DFT results

Calculations on Cr4BC (I422) with HSE yield a mean density of states in a window of roughly ±0.4 eV centred on EF of 0.484 states/eV per atom.
Calculations on the Cd_Mg defect (next to 3 In, 3 Ir, 4 Mg and 1 Ni) in intermetallic Mg4IrNiIn2 (#187) (1 in 16) with r²SCAN+SOC yield a mean density of states in a window of roughly ±0.4 eV centred on EF of 0.447 states/eV per atom.
With r²SCAN, we obtain for the Sn_Mg defect in intermetallic MgYPd2 (#123) (1 in 8) a mean density of states in a window of roughly ±0.4 eV centred on EF of 0.404 states/eV per atom.
Calculations on Sn substituting for Nb (site 2 of 2) in NbVN2 (P-6m2) (1 in 12) with mBEEF yield a mean density of states in a window of roughly ±0.4 eV centred on EF of 0.330 states/eV per atom.
Calculations on intermetallic BaNi3Zn2 (#191) with GGA-PBEsol yield a mean density of states in a window of roughly ±0.4 eV centred on EF of 0.513 states/eV per atom, a GH of 49.77 GPa, an isotropic Young's modulus in the Voigt–Reuss–Hill (VRH) scheme of 128.1 GPa, a c11 of 153.9 GPa, a c12 of 62.80 GPa and a c13 of 70.50 GPa.
With SCAN+rVV10, we obtain for intermetallic MgHf5Ir6 (#12) a mean density of states in a window of roughly ±0.4 eV centred on EF of 0.473 states/eV per atom.
Calculations on the neutral V_Mo defect (3-fold site) in tantalum niobium molybdenum carbide (TaNbMo2C3) (#160) (28-atom cell) with GGA-PBEsol yield a mean density of states in a window of roughly ±0.4 eV centred on EF of 0.384 states/eV per atom.
Calculations on Hf3Nb2Mo3C4 (P3m1) with GGA-PBEsol yield a mean density of states in a window of roughly ±0.4 eV centred on EF of 0.701 states/eV per atom.